Calculated properties

Q: What does DFT (r2SCAN) give for Bi₃Ca₂Na₂ in I2₁3, No. 199?
A: The redness minus yellowness (a* − b*) is 28.

Q: What does Meep, on r2SCAN+rVV10 give for Al₅Se₈ in R3̄m, No. 166?
A: The dense L/S contrast of the mask is 97.6 % and the mask ΔBF between two pitches is 5.9 nm.